Q: What does GGA-PBEsol give for hexagonal PdPtAu2 [P-6m2, #187] (1 + 1 superlattice)?
A: The stiffness matrix element C33 is 297.4 GPa and the stiffness matrix element C44 is 30.09 GPa.

Q: What does DFT-LDA give for rhombohedral InScGaAlO6 [R3, #146] (1 + 1 superlattice)?
A: The stiffness matrix element C33 is 322.5 GPa, the stiffness matrix element C44 is 89.27 GPa, the highest zone-center phonon frequency of the computed cell is 682.4 1/cm, the polycrystalline Poisson's ratio ν (Hill average) is 0.315, the longitudinal acoustic velocity (polycrystalline average) is 7.727 km/s and the polycrystalline transverse sound velocity is 4.017 km/s.

Task: estimate the GGA-PBEsol result for trigonal ordered ZnSe0.5Te0.5 [P3m1, #156].
Answer: stiffness matrix element C33 111.4 GPa, stiffness matrix element C44 20.96 GPa, highest zone-center phonon frequency of the computed cell 213.3 1/cm, polycrystalline Poisson's ratio ν (Hill average) 0.304, longitudinal acoustic velocity (polycrystalline average) 4.022 km/s and polycrystalline transverse sound velocity 2.134 km/s

Task: estimate the GGA-PBE result for trigonal TiWSeS [P3m1, #156].
Answer: stiffness matrix element C33 306.3 GPa, stiffness matrix element C44 129.5 GPa and highest zone-center phonon frequency of the computed cell 326.1 1/cm

Task: estimate the r²SCAN+rVV10 result for WMoSe2S2 [P-6m2] (2 + 2 superlattice).
Answer: stiffness matrix element C33 47.99 GPa, stiffness matrix element C44 15.70 GPa, highest zone-center phonon frequency of the computed cell 428.7 1/cm and polycrystalline Poisson's ratio ν (Hill average) 0.213

Q: What does GGA-PBEsol give for rhombohedral ordered AlP0.5As0.5 [R3m, #160]?
A: The stiffness matrix element C33 is 153.2 GPa, the stiffness matrix element C44 is 37.45 GPa, the polycrystalline Poisson's ratio ν (Hill average) is 0.272, the Vickers hardness H_V from an empirical formula is 6.423 GPa, the longitudinal acoustic velocity (polycrystalline average) is 6.654 km/s and the polycrystalline transverse sound velocity is 3.722 km/s.